PBEsol gives a (110) surface slab of francium thallium chloride FrTlCl3 (about 8 Å thick) a computed band gap Eg of 1.91 eV. evGW0@r2SCAN predicts that MgMnTeSe (space group Pmm2) has a computed band gap Eg of 2.29 eV. HSEsol predicts that a (110) film of HfPd2Sn (about 9 Å thick) has a computed band gap Eg of 0.00 eV. PBEsol predicts that the (110) facet of NiAu2Sn4 intermetallic (space group C2/m, No. 12) (7.7 Å film) has a computed band gap Eg of 0.00 eV. PBEsol predicts that the (010) facet of scandium manganese gallium carbide Sc2Mn2Ga2C (space group C2/m, No. 12) (4.9 Å film) has a computed band gap Eg of 0.00 eV. r²SCAN predicts that the (100) surface of Cd2HgS2Te (space group I-4m2) (10.8 Å film) has a computed band gap Eg of 1.08 eV. PBE0 predicts that Sn3PbSe2Te2 (space group Fmm2, No. 42) has a computed band gap Eg of 0.73 eV. HSE06 gives the (110) facet of Hf5Fe4Cu intermetallic (space group P4/mmm, No. 123) (8.7 Å film) a computed band gap Eg of 0.00 eV. HSE06 predicts that a (110) film of PtAg3Zn4 (about 8 Å thick, with Au for the outermost Ag) has a computed band gap Eg of 0.00 eV. optB88-vdW predicts that the (100) surface of Pd7InSb2 (space group I4/mmm) (6.0 Å film) has a computed band gap Eg of 0.00 eV. vdW-DF-C09 predicts that an atomically thin sheet of hafnium tantalum selenide Hf2TaSe6 (space group R-3, No. 148) (4 layers) has a computed band gap Eg of 0.00 eV. r2SCAN+D3(BJ) gives an atomically thin sheet of Mg2Ga2S2Se3 (space group P-3m1, No. 164) (1 layer) a computed band gap Eg of 1.43 eV. HSE06 gives BaPdPb3 intermetallic (space group Fmm2, No. 42) a computed band gap Eg of 0.00 eV. PBEsol predicts that Sr2MgBi2 intermetallic (space group Cmc21, No. 36) has a computed band gap Eg of 0.50 eV. PBEsol predicts that Ga2BAs2Sb (space group Imm2, No. 44) has a computed band gap Eg of 0.58 eV. HSE06 gives the (100) surface of In2TeS4 (space group I4/m) (7.3 Å film) a computed band gap Eg of 2.71 eV. r2SCAN+SOC predicts that the (110) facet of HfPd2Ag intermetallic (space group P4/mmm, No. 123) (7.2 Å film) has a computed band gap Eg of 0.00 eV. r2SCAN+D3(BJ) gives the (010) facet of Y6Au5Sn intermetallic (space group Cmmm, No. 65) (15.2 Å film) a computed band gap Eg of 0.00 eV. rev-vdW-DF2 gives vanadium(IV) sulfide (space group Cmce, No. 64) a computed band gap Eg of 0.00 eV. PBEsol predicts that Ga5Sb3Se3 (space group Pmm2, No. 25) (remark: doubtful: the gap is so narrow that the bands may be crossed or inverted) has a computed band gap Eg of 0.03 eV. r²SCAN gives Ruddlesden-Popper dibarium stannate (space group I4/mmm, No. 139) a computed band gap Eg of 3.42 eV. HSE06 gives a sheet of SrInBF6 (space group P1) (1 layer) a computed band gap Eg of 4.39 eV. HSE06 gives the (110) surface of ZrRuSb (space group F-43m) (11.1 Å film) a computed band gap Eg of 0.00 eV. LDA gives an atomically thin sheet of rhodium manganese telluride RhMn3Te8 (space group R-3m, No. 166) (2 layers) a computed band gap Eg of 0.00 eV.